Calculated properties

formula, symmetry, system, method, remark, result
Ag2MgGeS4, I-4, "substitutional Ni on the Mg site (Ni(Mg)), at the chemical potential limit most favorable to the defect", r2SCAN with HSE06 band edges, further charges may be stable, defect formation energy at the valence band maximum (q = +2) 0.12 eV; defect formation energy at the valence band maximum (q = +1) -0.36 eV; defect formation energy at the valence band maximum (q = 0) 0.18 eV; defect formation energy at the valence band maximum (q = -1) 2.08 eV; defect formation energy at the valence band maximum (q = -2) 4.91 eV
Ba2GeP2, P21/c, "Ge vacancy (V(Ge)), at the chemical potential limit most favorable to the defect", r2SCAN+rVV10 with HSE06 band edges, -, defect formation energy at the valence band maximum (q = -4) 5.43 eV
CuP2Se, Pbca, "substitutional S on the Se site (S(Se)), at the chemical potential limit most favorable to the defect", r2SCAN+rVV10 with HSE06 band edges, -, defect formation energy at the valence band maximum (q = 0) 0.21 eV
Ga3Al2P3S3, Pmm2, "Ga antisite on the Al site (Ga(Al)), at the chemical potential limit most favorable to the defect", r2SCAN with HSE06 band edges, -, defect formation energy at the valence band maximum (q = +1) -0.29 eV; defect formation energy at the valence band maximum (q = 0) -0.10 eV; defect formation energy at the valence band maximum (q = -1) 3.28 eV; defect formation energy at the valence band maximum (q = -2) 5.86 eV
Zn2GaPN4, I-4, "substitutional Si on the Ga site (Si(Ga)), equilibrated with the crystal's decomposition phases", r2SCAN with HSE06 band edges, -, defect formation energy at the valence band maximum (q = +1) -1.69 eV; defect formation energy at the valence band maximum (q = 0) 2.15 eV
CuInHfS4, Imma, "S vacancy, site 8i at 0.25 0.25 0.01, in the growth that favours it most", r2SCAN with HSE06 band edges, further charges may be stable, defect formation energy at the valence band maximum (q = +2) -0.49 eV; defect formation energy at the valence band maximum (q = 0) 1.71 eV
Ta2O3(TeO3)2, P21/c, "H interstitial (H(i)), at the chemical potential limit most favorable to the defect", r2SCAN with HSE06 band edges, further charges may be stable, defect formation energy at the valence band maximum (q = +1) -2.29 eV; defect formation energy at the valence band maximum (q = -1) 4.89 eV
Tb3Cu3Sb4, I-43d, "substitutional C on the Sb site (C(Sb)), at the chemical potential limit most favorable to the defect", r2SCAN with HSE06 band edges, -, defect formation energy at the valence band maximum (q = +1) 4.52 eV; defect formation energy at the valence band maximum (q = 0) 4.38 eV; defect formation energy at the valence band maximum (q = -1) 4.74 eV